DFT results

Crystal, Symmetry, System, Method, Remark, Result
gas-phase reaction SiPh(OMe)3 + NH3 → Si(NH2)(OMe)3 + C6H6, -, -, transition-state theory on ωB97M-V//PBE0-D3(BJ), not checked against measurements; the barrier from the reactants' complex may be much higher, log10 of the rate per molecule in s⁻¹ under 100 Pa of the co-reactant (200 °C) -19.2; log10 of the rate per molecule in s⁻¹ under 100 Pa of the co-reactant (300 °C) -15.5; log10 of the rate per molecule in s⁻¹ under 100 Pa of the co-reactant (400 °C) -12.9
CH3CCHC adsorbed on Co/Si-terminated CoSi2(110), -, -, rev-vdW-DF2, -, shortest bond from adsorbate C to surface Si 1.86 Å; shortest bond from adsorbate C to surface Co 1.90 Å; longest C-C bond length within the adsorbate 1.52 Å; C-H bond length within the adsorbate 1.10 Å
beta-Si3N4, P63/m, "(H_i + C_Si) complex, charge 0, spin 1/2, about Cs symmetry, nucleus: N with 1 C at 1.44 Å and 2 Si at 1.77 Å, 1.44 Å from the atom with the most spin", PBEsol on HSE06 geometries, "this charge is never the stable one; the sign means little, as η is near 1", quadrupole coupling eQVzz/h of ¹⁴N 2.76 MHz
bare (111)-oriented copper surface, -, "surface Cu atom (bonded to 9 Cu, and to O of the adsorbate; 0.1 Å above the adsorbate-free surface's top heavy atom) beside the adsorbed product of the step MoO2Cl* → MoO2* + Cl* (earlier: MoO2Cl2 dissociates at its bond to Cl), coverage 1.14 per nm²", r2SCAN ΔSCF on r2SCAN+rVV10 geometries, "its lab check passed, but had no case like this; the product may have lower forms", "core-level Cu 2p3/2 binding energy (from the Fermi level, calibrated to one measured line) 932.48 eV; core-level Cu 2p3/2 binding-energy shift (relative to the substrate's own line) -0.32 eV; initial-state part of the Cu 2p3/2 shift (relative to the substrate's own line) -0.29 eV; final-state (screening) part of the Cu 2p3/2 shift (relative to the substrate's own line) -0.03 eV"